Simulation summary

Al1 Ga1 S3, neutral V$_{S}$ defect (next to 3 Al and 1 Ga) in a sheet, 20-atom host supercell by HSE (remark: doubtful) → electron affinity 3.66 eV
Ni1 Pt2 Y3 (110) surface [P4/mmm, #123], 12.1 Å slab by HSE (remark: doubtful: it includes the strain energy of another functional's geometry) → surface energy 1.05 J/m2
Nb2IrSi2 [C2/m], neutral Ir vacancy, 30-atom cell, from the pure elements by HSE (remark: doubtful: it includes the strain energy of another functional's geometry) → formation energy 1.98 eV
Co2 Sn1 Zr2 [Cmmm, #65] by DFT-LDA → density of states within about 0.2 eV of the Fermi level 0.971 states/eV per atom